DFT results

Compound & Symmetry & Case & Functional & Remark & Surface energy [J/m2] \\
\hline
Ta6BCN & P312 & (2-1-11) surface & DFT (r2SCAN) & - & 2.60 \\
Ge2TeBr2 & R-3m & (01-15) surface & r2SCAN+rVV10 & - & 0.22 \\
trigonal BaLa$_{2}$O$_{2}$N(0001) & #164 & - & r2SCAN+rVV10 & - & 0.97 \\
trigonal LiAl$_{2}$Te$_{4}$(0001) & #164 & - & r2SCAN+rVV10 & - & 0.12 \\
tetragonal VCr$_{2}$(114) & #139 & - & DFT (r2SCAN) & - & 2.84 \\
Sm2RuSi & Amm2 & (001) surface & DFT (r2SCAN) & - & 0.88 \\
monoclinic Ru$_{2}$AlAs(010) & #4 & - & DFT (r2SCAN) & may be polar & 1.89 \\
hexagonal Hf$_{2}$GeN(20$\bar{2}$1) & #194 & - & DFT (r2SCAN) & - & 1.62 \\
orthorhombic Nb$_{6}$I$_{13}$F(110) & #36 & - & r2SCAN+rVV10 & - & 0.22 \\
tetragonal NdOsSi$_{3}$(001) & #107 & - & DFT (r2SCAN) & - & 1.55 \\
trigonal Mg$_{11}$V$_{10}$O$_{21}$(0001) & #164 & - & DFT (r2SCAN) & - & 3.31 \\
tetragonal NaLa$_{2}$Al$_{3}$Hf$_{2}$O$_{12}$(100) & #142 & - & DFT (r2SCAN) & - & 1.45 \\